Computed values

| Crystal | Space group | Functional | Result |
|---|---|---|---|
| Fe1 In1 Ir1 O6 | P3̄1c | r²SCAN+U | distance to the next valence band of its spin 0.01 eV |
| C₁₄H₁₃CoNO₇ | P1̄ | r²SCAN+rVV10 | distance to the next valence band of its spin 0.00 eV; distance to the valence top of the other spin 0.84 eV |
| Cl4 Cs1 Mn1 Rb1 | P2₁/m | r²SCAN+U+rVV10 | distance to the next valence band of its spin 0.19 eV |
| Np1 O6 Sr1 Zr1 | P3̄1c | r2SCAN | distance to the next valence band of its spin 0.00 eV; distance to the valence top of the other spin 0.82 eV |
| Ba1 F6 K1 Pd1 | Cm | r2SCAN | distance to the next valence band of its spin 1.01 eV |
| Ba3 Np2 O9 Zn1 | P3̄m1 | r2SCAN | distance to the next valence band of its spin 0.24 eV |
| rhombohedral CoZrF6 | R-3 | r²SCAN+U | distance to the next valence band of its spin 0.00 eV |
| Ca2 O6 V1 W1 | P2₁/c | r²SCAN+U | distance to the next valence band of its spin 0.01 eV |